Calculated properties

According to r2SCAN+D3(BJ), AgTlSe2 (R-3m) has an electronic density of states near the Fermi level (within about 0.2 eV) of 0.580 states/eV per atom and a mean carrier speed at the Fermi energy of 5.017 10⁵ m/s.